Calculated properties

single Cd atom on free-standing graphene with a V4 pore formed by removing a C atom together with its three nearest neighbours, 6 rim atoms each capped by one H, where it lands by r²SCAN+rVV10 => shortest Cd-H distance 3.29 Å